## Al6AsP3Sb2 [#6]
PET-MAD-S 1.6 (machine-learned potential) results
formation energy: -0.50 eV/atom

## TaNbRu2 [P4/mmm]
DFT-PBEsol results
bulk elastic modulus: 254 GPa

## CsCl-type MgPd [Pm-3m]
DFT-PBE results
electronic DOS in a window of about ±0.2 eV centered on the Fermi energy: 0.458 states/eV per atom

## AuInSn [#12], (110)-oriented surface, 10.7-Å-thick slab
DFT-r2SCAN results
electronic DOS in a window of about ±0.2 eV centered on the Fermi energy: 0.416 states/eV per atom